Task: estimate the r²SCAN result for Ni2IrInB (space group P4/mmm, no. 123).
Answer: EFG tensor eigenvalue Vzz for Ni -2.61 ×10²¹ V/m², (Vxx − Vyy)/Vzz at the Ni site 0.36, magnitude of the Ni quadrupole coupling constant 10.2 MHz, highest-frequency Ni NQR line 5.21 MHz, EFG tensor eigenvalue Vzz for In 8.75 ×10²¹ V/m² and (Vxx − Vyy)/Vzz at the In site 0.00

Q: What does r²SCAN give for Ca3AgAu2In3 (space group P-62m, no. 189)?
A: The shear modulus is 23.4 GPa, the elastic modulus is 62.0 GPa, the lateral contraction ratio ν is 0.33, the density is 7.47 g/cm³, the K is 58.2 GPa and the universal anisotropy is 1.3.